Calculated properties

Fe5Co4Ge (C2/m) was studied in r²SCAN+DMFT at 600 K with a fixed double counting, paramagnetic, with an assumed rate for phonons, where its DMFT resistivity at 600 K equals 129.6 μΩ·cm and its thermopower S (DMFT, PM phase, 600 K) equals -10 uV/K.